First-principles data

| formula | symmetry | case | theory | remark | emission linewidth at 0 K for hole capture by the -1 charge state [eV] |
|---|---|---|---|---|---|
| tetragonal SrTiO3 | I4/mcm | Tc on Ti's site, net spin 3 μB at charge 0 and 2 μB at charge -1 | r2SCAN | one charge would lose its carrier to a band; depends on the cell's size; may include a distortion of the host itself; such values missed their lab check | 0.40 |